First-principles data

ordered SiSe$_{1.75}$S$_{0.25}$ [P3m1] by PET-OMat-S+D3(BJ) (machine-learned potential) => volume 21.1 Å³ per atom
AuMgCsTe$_{2}$ [Cmme] by DFT (PBEsol) => volume 34.4 Å³ per atom
Al$_{4}$AgZnAu$_{4}$Sr$_{2}$ [C2/m] by r²SCAN+D4 => volume 20.7 Å³ per atom
Pt$_{2}$CaSiGe [I4mm] by SevenNet-l3i5 (machine-learned potential) => volume 18.5 Å³ per atom